Calculated properties

r2SCAN meta-GGA run on RbAgCuF6 (space group #15) finished: energy of the lowest non-altermagnetic order relative to the lowest altermagnetic order = 10.6 meV per magnetic atom, mean altermagnetic band splitting = 0.030 eV, largest altermagnetic band splitting = 0.13 eV
PBE+U run on MnSnF4 (space group #109) finished: energy of the lowest non-altermagnetic order relative to the lowest altermagnetic order = 3.2 meV per magnetic atom, mean altermagnetic band splitting = 0.056 eV, largest altermagnetic band splitting = 0.20 eV
r2SCAN meta-GGA run on MgMn2(BO3)2 (space group #18) finished: energy of the lowest non-altermagnetic order relative to the lowest altermagnetic order = 0.7 meV per magnetic atom, mean altermagnetic band splitting = 0.063 eV, largest altermagnetic band splitting = 0.29 eV
r²SCAN+U run on Fe3VO6 (space group #7) finished: energy of the lowest non-altermagnetic order relative to the lowest altermagnetic order = 26.1 meV per magnetic atom, mean altermagnetic band splitting = 0.034 eV, largest altermagnetic band splitting = 0.12 eV
r2SCAN meta-GGA run on BeMnO2 (space group #33) finished: energy of the lowest non-altermagnetic order relative to the lowest altermagnetic order = 32.2 meV per magnetic atom, mean altermagnetic band splitting = 0.013 eV, largest altermagnetic band splitting = 0.10 eV
r²SCAN+U run on Mn2F5 (space group #7) finished: energy of the lowest non-altermagnetic order relative to the lowest altermagnetic order = 15.2 meV per magnetic atom, mean altermagnetic band splitting = 0.007 eV, largest altermagnetic band splitting = 0.02 eV
r2SCAN meta-GGA run on Fe2GeN3 (space group #36) finished: energy of the lowest non-altermagnetic order relative to the lowest altermagnetic order = 14.6 meV per magnetic atom, mean altermagnetic band splitting = 0.019 eV, largest altermagnetic band splitting = 0.06 eV, maximum spin polarization of the current over all directions = 10 %
DFT (PBEsol) run on Cu2Fe2TeS3 (space group C2) finished: energy of the lowest non-altermagnetic order relative to the lowest altermagnetic order = 78.8 meV per magnetic atom, mean altermagnetic band splitting = 0.093 eV, largest altermagnetic band splitting = 0.43 eV, maximum spin polarization of the current over all directions = 9 %
PBE+U run on NiMn(PO4)F (space group #15) finished: energy of the lowest non-altermagnetic order relative to the lowest altermagnetic order = 6.7 meV per magnetic atom, mean altermagnetic band splitting = 0.028 eV, largest altermagnetic band splitting = 0.17 eV
r2SCAN meta-GGA run on ScMnAl (space group #74) finished: energy of the lowest non-altermagnetic order relative to the lowest altermagnetic order = 3.3 meV per magnetic atom, mean altermagnetic band splitting = 0.174 eV, largest altermagnetic band splitting = 0.97 eV, maximum spin polarization of the current over all directions = 56 %
r2SCAN meta-GGA run on rhombohedral lanthanum orthochromite finished: energy of the lowest non-altermagnetic order relative to the lowest altermagnetic order = 23.3 meV per magnetic atom, largest altermagnetic band splitting = 0.12 eV
r²SCAN+U run on NiMn2(BO3)2 (space group #18) finished: energy of the lowest non-altermagnetic order relative to the lowest altermagnetic order = 1.0 meV per magnetic atom